DFT results

## InP [P63mc], wurtzite structure, in tension along [0001], other stresses relaxed
r2SCAN results
length of the most stretched In–P bond at 12.5% tensile strain: 2.810 Å
length of the most stretched In–P bond at 15% tensile strain: 2.895 Å
length of the most stretched In–P bond at 16% tensile strain: 2.939 Å
length of the most stretched In–P bond at 17.5% tensile strain: 3.001 Å
length of the most stretched In–P bond at 20% tensile strain: 3.134 Å